First-principles data

Ca2FeMoO6 in P21/c, (001) surface, ending in Ca2O2 over 2 O, from the bulk band edges
functional: hybrid DFT (HSE06)
EA: 1.9 eV

(110)-oriented Ti₆Ni₇Al₁₆ surface in #225, terminated by 2 Ti (out of Ti₂Al₂) over Ti₂Ni₃Al₈ and, on the other side, terminated by 2 Al (out of Ti₂Al₂) over 2 Al
functional: DFT (r2SCAN)
average surface energy of the two slab faces: 2.00 J/m²
tensile surface stress averaged over both faces and all in-plane directions: 1.9 N/m

(100)-oriented SrAl₄O₇ surface in #15, terminated by a half layer of SrO over AlO₂
functional: DFT (r2SCAN)
depth of empty surface states below the conduction band minimum: 0.59 eV
mean in-plane tensile surface stress: -0.5 N/m

ordered Mg₀.₅Hg₀.₂₅Cd₀.₂₅Se in #121, vacancy on the mercury sublattice, at the allowed chemical potentials that minimize its formation energy
functional: r²SCAN+rVV10 with HSE06 band edges
defect formation energy at the valence band maximum (q = +4): 2.23 eV
defect formation energy at the valence band maximum (q = +3): 1.68 eV
defect formation energy at the valence band maximum (q = +2): 1.43 eV
defect formation energy at the valence band maximum (q = 0): 2.63 eV
defect formation energy at the valence band maximum (q = -1): 2.92 eV
defect formation energy at the valence band maximum (q = -2): 4.13 eV

(110)-oriented Cs₂AgSbCl₆ double perovskite surface in #225, terminated by a half layer of Cl over Cs₂AgSbCl₂, from the bulk band edges
functional: hybrid DFT (HSE06)
EA: 4.0 eV

Sr₂CaWO₆ in #14, single Ca ↔ Sr site swap, charge: 0
functional: DFT (r2SCAN)
ΔE for site exchange of a nearby atom pair: 1.03 eV

(110)-oriented cubic perovskite RbNiF₃ surface, terminated by a half layer of F over RbNiF, from the bulk band edges
functional: hybrid DFT (HSE06)
VBM depth below vacuum: 8.9 eV

type-I clathrate Ba₄Si₂₃, dilute boron substituting for silicon
functional: DFT (r2SCAN)
remark: with a chemical potential of 0.0 eV for the replaced atom
heat of solution with respect to the pure elemental solute: -0.08 eV

GaAl3O6 in P-1, Mg on Al's site, site 2i at 0.32 0.08 0.68
functional: hybrid DFT (HSE06)
remark: further charges may be stable
acceptor ionization energy (0/-1): 0.69 eV
(0/-1) level's depth below the conduction band minimum: 5.11 eV

(101̄2)-oriented CaCuBi surface in #194, terminated by CuBi over 2 Ca
functional: r²SCAN+rVV10
work function φ: 3.5 eV

(110)-oriented Cu₂AlBS₄ surface in #82, terminated by CuBS₂ over S, from the bulk band edges
functional: DFT (r2SCAN)
VBM depth below vacuum: 5.6 eV

CsPbYO₃ in #11
functional: r²SCAN+rVV10
calculated smallest direct gap including spin–orbit coupling (SOC): 2.89 eV

Mg₂VN₃ in #36, nitrogen interstitial
functional: r²SCAN with HSE06 band edges
zero-phonon transition energy for electron capture by the q = +1 defect: 2.25 eV
lattice relaxation energy for electron capture by the +1 charge state: 1.12 eV
luminescence band maximum for radiative capture of an electron by the defect with charge +1: 1.14 eV
PL FWHM (300 K, electron capture, initial charge +1): 0.75 eV

(001)-oriented La₆Ir₃Au₂ surface in #12, terminated by 2 Au over 3 La
functional: DFT (r2SCAN)
work function φ: 3.9 eV

ordered CuAlTe₀.₅Se₁.₅ in #5, vacancy on the selenium sublattice, Wyckoff site 4c, atomic coordinates 0.25, 0.26, 0.75
functional: DD-RSH-CAM
remark: further charges may be stable
(+2/0) level relative to the valence band maximum: 0.75 eV
(+2/0) level's depth below the conduction band minimum: 1.95 eV
acceptor ionization energy (0/-1): 1.66 eV
(0/-1) level's depth below the conduction band minimum: 1.04 eV
(-1/-2) level relative to the valence band maximum: 2.22 eV
(-1/-2) level's depth below the conduction band minimum: 0.48 eV

(110)-oriented ordered Mg₀.₂₅Cd₀.₇₅Te surface in #215, terminated by MgCdTe₂ over Cd₂Te₂, from the bulk band edges
functional: hybrid DFT (HSE06)
EA: 3.9 eV